First-principles data

crystal; space group; case; functional; result
NbIr3; Pm-3m; +3% uniaxial strain along [110], other dimensions held; r²SCAN+D3(BJ)-ATM; "density of states within about 0.2 eV of the Fermi energy 0.363 states/eV per atom; average electron speed at the Fermi level 6.353 10⁵ m/s; elastic strain energy 25.37 meV atom⁻¹; applied uniaxial stress (σ > 0 for tension) 17.45 GPa"
layered LiMoO2; R-3m; at 2 GPa; revTPSS; "density of states within about 0.2 eV of the Fermi energy 0.245 states/eV per atom; average electron speed at the Fermi level 6.493 10⁵ m/s"
anti-CdI2-type Ti2O; -; [11-20]–[1-100] shear strain: +4.5%; DFT-LDA; "density of states within about 0.2 eV of the Fermi energy 0.354 states/eV per atom; average electron speed at the Fermi level 3.571 10⁵ m/s; elastic strain energy 10.02 meV atom⁻¹; shear stress σs 6.250 GPa"
GaMn3Hf2; R-3m, #166; -; DFT (PBEsol); "density of states within about 0.2 eV of the Fermi energy 0.964 states/eV per atom; modulus of rigidity (Hill average) 85.61 GPa; E_VRH 224.7 GPa; c11 320.8 GPa; c12 165.0 GPa; c13 128.7 GPa"
Sn2InTe3; P-3m1, #164; -; DFT (r2SCAN); "density of states within about 0.2 eV of the Fermi energy 0.357 states/eV per atom; isotropically averaged Drude plasma energy 3.829 eV; in-plane Drude plasma frequency 3.696 eV; c-axis Drude plasma frequency 4.082 eV; orientationally averaged ρλ figure of merit 26.81 10⁻¹⁶ Ω m²; (ρλ)_ab 27.76 10⁻¹⁶ Ω m²"
Ga2Cr5Hf; P-4m2, #115; -; vdW-DF-cx; density of states within about 0.2 eV of the Fermi energy 0.870 states/eV per atom
Pd2Ta; Immm, #71; -; hybrid DFT (HSE06); "density of states within about 0.2 eV of the Fermi energy 0.466 states/eV per atom; average electron speed at the Fermi level 6.279 10⁵ m/s"
NbP; Cmcm; -; vdW-DF3-opt2; "density of states within about 0.2 eV of the Fermi energy 0.547 states/eV per atom; average electron speed at the Fermi level 4.242 10⁵ m/s"
TiPdGe; P-62m; +1% uniaxial strain along [11-20]; N12; "density of states within about 0.2 eV of the Fermi energy 0.478 states/eV per atom; elastic strain energy 0.685 meV atom⁻¹; applied uniaxial stress (σ > 0 for tension) 1.598 GPa"
GaPtGe; F-43m, #216; constrained to the CoGaGe lattice; DFT (PBEsol); "density of states within about 0.2 eV of the Fermi energy 0.285 states/eV per atom; average electron speed at the Fermi level 9.963 10⁵ m/s; isotropically averaged Drude plasma energy 7.678 eV; orientationally averaged ρλ figure of merit 9.356 10⁻¹⁶ Ω m²"
GaGePb; R-3m, #166; -; optPBE-vdW; density of states within about 0.2 eV of the Fermi energy 0.379 states/eV per atom
VClBr3; Pmn21, #31; under an applied pressure of 1 GPa; LDA+U; "density of states within about 0.2 eV of the Fermi energy 0.808 states/eV per atom; spin polarization around the Fermi energy 100 %; maximum site-projected spin moment 1.253 Bohr magnetons"
PdSi2; Fm-3m, #225; -; HSE12+SOC; "density of states within about 0.2 eV of the Fermi energy 0.232 states/eV per atom; average electron speed at the Fermi level 9.177 10⁵ m/s"
YSn2N3; I4/mmm; -; rev-vdW-DF2; density of states within about 0.2 eV of the Fermi energy 0.290 states/eV per atom
RhTa; P4/mmm, #123; -; hybrid DFT (HSE06); "density of states within about 0.2 eV of the Fermi energy 0.634 states/eV per atom; average electron speed at the Fermi level 7.352 10⁵ m/s; modulus of rigidity (Hill average) 91.10 GPa; E_VRH 245.0 GPa; c11 404.6 GPa; c12 178.8 GPa"
Hf4CB3; Pm-3m, #221; -; hybrid DFT (HSE06); "density of states within about 0.2 eV of the Fermi energy 0.398 states/eV per atom; modulus of rigidity (Hill average) 121.2 GPa; E_VRH 299.9 GPa; c11 426.4 GPa; c12 72.38 GPa; c44 93.62 GPa"
CuCdOS; P4/nmm, #129; (100) in-plane biaxial strain of +1.5%; DFT (PBEsol); "density of states within about 0.2 eV of the Fermi energy 0.307 states/eV per atom; elastic strain energy 2.413 meV atom⁻¹; average in-plane stress (tensile positive) 1.650 GPa"
In5N4; R-3m, #166; constrained to the Sc5N4 lattice; HSE06+D3(BJ); density of states within about 0.2 eV of the Fermi energy 0.063 states/eV per atom
Sn2CuAuPt4; Amm2, #38; -; DFT (PBEsol); density of states within about 0.2 eV of the Fermi energy 0.366 states/eV per atom
Pd2CuMg; P4/mmm, #123; constrained to the MgPtPd2 lattice; DFT (r2SCAN); "density of states within about 0.2 eV of the Fermi energy 0.390 states/eV per atom; average electron speed at the Fermi level 6.933 10⁵ m/s"
RhRu; P-6m2, #187; -; LDA+SOC; "density of states within about 0.2 eV of the Fermi energy 1.042 states/eV per atom; average electron speed at the Fermi level 4.746 10⁵ m/s"
InB3P2As2; P3m1, #156; -; r²SCAN+D3(BJ)-ATM+SOC; density of states within about 0.2 eV of the Fermi energy 0.159 states/eV per atom
Mg2AsCl; P4/mmm; -; DFT (PBEsol); "density of states within about 0.2 eV of the Fermi energy 0.107 states/eV per atom; modulus of rigidity (Hill average) 34.92 GPa; E_VRH 86.61 GPa; c11 89.53 GPa; c12 35.72 GPa; c13 26.48 GPa"
NbYN2; P63/mmc, #194; -; optB88-vdW; density of states within about 0.2 eV of the Fermi energy 0.011 states/eV per atom